Calculated properties

At the r²SCAN+rVV10 with HSE06 band edges level, the LuPd(100)/LiBr(100) interface (remark: this method failed a lab check: a barrier's change between two metals on one substrate) shows an electron barrier of 2.55 eV and a hole barrier of 3.58 eV.
At the r²SCAN+rVV10 with HSE06 band edges level, rhombohedral Ga2O3(01-12) deposited on AlP(110) shows a valence offset (film less substrate) of -2.88 eV and a conduction offset (film less substrate) of -0.509 eV.
At the DFT (r2SCAN) level, SnZnCu2S4 (#82) shows a shear modulus of 32 GPa and a Young's modulus of 85 GPa.
At the r²SCAN+rVV10 level, P21/m MoTe2(001) on Fm-3m Cs2PbCl6(111) shows a shortest distance across of 3.61 Å and an interface dipole of -0.819 eV.